compound & symmetry & case & functional & remark & result \\
\hline
monoclinic HfO$_{2}$ & - & barium replacing hafnium next to tungsten replacing hafnium, charge +1, spin 1/2, about C1 symmetry, nucleus: Hf with 7 O at 1.97 to 2.62 Å, 2.25 Å from the atom with the most spin & hybrid DFT (HSE06) & a lower, rearranged state exists & integrated spin magnetization in the atom's Voronoi volume -0.014 electrons; s-orbital spin population in the atom's PAW sphere -0.001 electrons; net p-electron spin within the atom's projector augmented-wave sphere -0.001 electrons; d-projected spin magnetization within the atom's PAW sphere -0.013 electrons \\
3C-SiC & F-43m & Ni on Si's site, 3C polytype, charge -1, spin 3/2, about Td symmetry, nucleus: Ni with 4 C at 1.98 Å, part of the defect and with the most spin & r2SCAN on HSE06 geometries & - & integrated spin magnetization in the atom's Voronoi volume 1.545 electrons \\